Computed values

formula & functional & remark & result \\
\hline
CuAu(101) on top of Ta$_{2}$C(0001) (anti-CdI2 type) & r²SCAN+rVV10 & - & work of separation 4.19 J/m²; work of adhesion (at most twice the metal's surface energy) 2.81 J/m²; contact angle 0 degrees; spacing 2.20 Å \\
trigonal AgScSe$_{2}$(10$\bar{1}$0)/orthorhombic Ag$_{2}$GeS$_{3}$(010) interface & r²SCAN+rVV10 & - & work of separation 0.75 J/m²; shortest distance across 2.45 Å; interface dipole 0.01 eV \\
hexagonal Ta$_{5}$N$_{6}$(0001)/C15 YRh$_{2}$(111) interface & r²SCAN+rVV10 & - & work of separation 4.67 J/m²; shortest distance across 2.26 Å; contact potential 0.56 eV \\
orthorhombic KAuO$_{2}$(010)/orthorhombic Sr$_{3}$As$_{4}$(110) interface & r²SCAN+rVV10 & - & work of separation 0.58 J/m²; shortest distance across 2.57 Å; interface dipole -2.19 eV \\
Cu(001) on top of Ga$_{2}$O$_{3}$(010) (β-gallia structure) & r²SCAN+rVV10 & this method failed a lab check: a work of adhesion's change between two substrates & work of separation 1.81 J/m²; work of adhesion (at most twice the metal's surface energy) 1.81 J/m²; contact angle 96 degrees \\
fcc Pt(110)/cubic FeCo(110) interface & r²SCAN+rVV10 & - & work of separation 4.94 J/m²; shortest distance across 2.48 Å; contact potential 0.40 eV \\
rhombohedral Ba$_{3}$As$_{2}$O$_{8}$(0001)/cubic InP(110) interface & r²SCAN+rVV10 & - & work of separation 0.31 J/m²; shortest distance across 2.26 Å; interface dipole -2.01 eV \\
rhombohedral Ga$_{2}$O$_{3}$(0001)/trigonal HfS$_{2}$(0001) interface & r²SCAN+rVV10 & - & work of separation 0.44 J/m²; shortest distance across 2.70 Å; interface dipole 0.62 eV \\
hexagonal HfB$_{2}$(0001)/cubic Ir(111) interface & r²SCAN+rVV10 & - & work of separation 6.38 J/m²; shortest distance across 2.57 Å; contact potential -0.81 eV \\
tetragonal TiAlN$_{2}$(001) [rock salt (100)]/rhombohedral GeSb$_{2}$Te$_{4}$(0001) interface & r²SCAN+rVV10 & this method failed a lab check: work of separation & work of separation 0.94 J/m² \\
Pm-3m LaB6(111) on P-4m2 AlInAs2(100) [zincblende (110)] & r²SCAN+rVV10 & this method failed a lab check: work of separation & work of separation 0.76 J/m² \\
monoclinic ZnSiO$_{3}$(100)/trigonal Mg$_{4}$Ta$_{2}$O$_{9}$(0001) interface & r²SCAN+rVV10 & - & work of separation 2.21 J/m²; shortest distance across 1.94 Å; interface dipole 1.55 eV \\
tetragonal MoSi$_{2}$(001)/monoclinic HfO$_{2}$(10$\bar{1}$) interface & r²SCAN+rVV10 & this method failed a lab check: work of separation & work of separation 1.52 J/m² \\
P-3m1 La2O3(0001) on Pa-3 MgTe2(110) & r²SCAN+rVV10 & - & work of separation 1.02 J/m²; shortest distance across 1.88 Å; interface dipole -1.47 eV \\
Fd-3m ZnGa2O4(110) on Pnma CaZrO3(001) & r²SCAN+rVV10 & - & work of separation 2.34 J/m²; shortest distance across 1.84 Å; interface dipole 1.47 eV \\
Fd-3m NdMg2(100) on Fm-3m Ir(100) & r²SCAN+rVV10 & - & work of separation 4.39 J/m²; shortest distance across 2.66 Å; contact potential -2.66 eV \\
tetragonal FePt(001)/hexagonal Hf$_{5}$Al$_{3}$N(10$\bar{1}$0) interface & r²SCAN+rVV10 & - & work of separation 4.95 J/m²; shortest distance across 2.49 Å; contact potential 0.45 eV \\
cubic CeO$_{2}$(111)/rhombohedral MoS$_{2}$(0001) interface & r²SCAN+rVV10 & - & work of separation 0.35 J/m²; shortest distance across 2.98 Å; interface dipole -0.05 eV \\
CrB-type TaB(010)/tetragonal PbTiO$_{3}$(100) interface & r²SCAN+rVV10 & this method failed a lab check: work of separation & work of separation 3.33 J/m² \\
hexagonal Li$_{3}$As(0001)/cubic ZnS(110) interface & r²SCAN+rVV10 & - & work of separation 0.60 J/m²; shortest distance across 2.24 Å; interface dipole -1.74 eV \\
In(101) on top of Ta-terminated TaN(0001) (ε-TaN structure) & r²SCAN+rVV10 & - & work of separation 3.52 J/m²; work of adhesion (at most twice the metal's surface energy) 1.03 J/m²; contact angle 0 degrees; spacing 2.08 Å \\
CuPd(110) on top of CoO-terminated PtCoO$_{2}$(01$\bar{1}$1) (delafossite type) & r²SCAN+rVV10 & - & work of separation 2.58 J/m²; work of adhesion (at most twice the metal's surface energy) 2.58 J/m²; contact angle 71 degrees; spacing 1.40 Å \\
Pt(111) on Al2SiO5(101) (andalusite structure) & r²SCAN+rVV10 & this method failed a lab check: a work of adhesion's change between two substrates & work of separation 0.83 J/m²; work of adhesion (at most twice the metal's surface energy) 0.83 J/m²; contact angle 127 degrees \\
CaCu5-type ThIr$_{5}$(10$\bar{1}$0)/orthorhombic BaI$_{2}$(001) interface & r²SCAN+rVV10 & this method failed a lab check: work of separation & work of separation 1.12 J/m² \\